{"formula": "amorphous Ga-Zn-O with Ga:Zn = 2:1", "case": "O atom (bonded to 1 Ga and 2 Zn; 3.79 Å from the defect) at an O vacancy holding two H (charge 0; as two H on metals; the missing O was bonded to 3 Ga; nearest metals Ga at 1.8 Å, Ga at 2.1 Å, Ga at 2.2 Å, Zn at 3.4 Å and Ga at 3.5 Å)", "xc": "DFT (r2SCAN)", "remark": "such values missed their lab check; a learned potential made the glass", "quadrupole coupling C_Q of ¹⁷O [MHz]": 5.70, "field-gradient asymmetry η": 0.62}
{"formula": "amorphous In-Ga-O with In:Ga = 1:5", "case": "O atom (neighbours Ga at 1.86 Å (which has 4 O), Ga at 1.92 Å (3 O), Ga at 1.98 Å (5 O); 2.4 Å from the defect) at an O vacancy (charge 0; the missing O was bonded to 1 In and 2 Ga; nearest metals In at 1.4 Å, Ga at 1.5 Å, Ga at 2.5 Å, In at 3.4 Å and Ga at 3.6 Å)", "xc": "DFT (r2SCAN)", "remark": "not checked against measurements; a learned potential made the glass; with the core hole its sign may differ", "initial-state O 1s binding-energy shift (relative to its element's mean in the defect-free film) [eV]": 0.29, "initial-state O 1s binding-energy shift (relative to the same atom without the defect) [eV]": 0.34}
{"formula": "gas-phase formation of SiHI2OCH(CH3)2 and H2 from SiH2I2 and CH3CH(CH3)OH by protonolysis", "xc": "transition-state theory with Eckart tunneling on ωB97M-V//ωB97X-D3(BJ)", "remark": "this method missed its lab check on rates", "log10 of the reaction probability per collision (100 °C, high-pressure limit)": -20.5, "log10 of the reaction probability per collision (200 °C, high-pressure limit)": -17.7, "log10 of the reaction probability per collision (300 °C, high-pressure limit)": -15.7, "log10 of the reaction probability per collision (400 °C, high-pressure limit)": -14.4}
{"formula": "NbSi2", "sg": "P6_222", "case": "Mo diffusion via vacancies, on Nb's site, paired with a vacancy of Nb", "xc": "PBEsol on r²SCAN geometries", "remark": "the same calculation in r2SCAN missed its lab check; an upper bound", "activation energy of diffusion at a fixed vacancy concentration [eV]": 4.97}
{"formula": "CH2C(CH2)NH2(ads) → CH2C(CH2)NH(ads) + H(ads) on NiSi(010) (Ni/Si termination, b < a < c)", "xc": "harmonic transition-state theory on RPBE//rev-vdW-DF2", "log10 of the forward rate constant in s⁻¹ (200 °C)": 4.0, "log10 of the forward rate constant in s⁻¹ (300 °C)": 5.5, "log10 of the forward rate constant in s⁻¹ (400 °C)": 6.6, "log10 of the backward rate constant in s⁻¹ (300 °C, per site at unit coverages)": 3.3}
{"formula": "reaction CHC* → CH* + C* on Sc/Si-terminated ScSi(010) (axes c < a < b)", "xc": "rev-vdW-DF2", "remark": "not checked against measurements", "reaction energy (each species adsorbed separately) [eV]": 0.60}
{"formula": "zinc blende GaAs", "case": "(V_Ga + B_Ga) complex, charge -2, spin 1/2, about Cs symmetry, nucleus: Ga with 4 As at 2.45 to 2.49 Å, 6.1 Å from the atom with the most spin, mean of 2 alike", "xc": "DD-PBE0 on HSE06 geometries", "remark": "the isotropic part lacks core polarization", "isotropic ⁶⁹Ga hyperfine coupling a [MHz]": 42.7, "axial ⁶⁹Ga hyperfine coupling b (A∥ = a + 2b) [MHz]": 5.79}
{"formula": "one additional S atom incorporated in an amorphous W2N matrix", "case": "in one cell, at the most stable site, with nearby atoms W 2.35, W 2.37, W 2.47, W 2.49, W 2.53, N 2.62, N 2.66 Å away, without zero-point energy", "xc": "RPBE on rescaled r²SCAN geometries", "remark": "not checked against measurements; a site's energy may be too low, if the glass itself settled; a cell of the glass isn't fully settled; a most stable site has a host atom moved to another place, and a lower one may have been missed; a learned potential made the glass", "solution energy at the most stable site (per atom, from triplet S2 gas) [eV]": -1.22}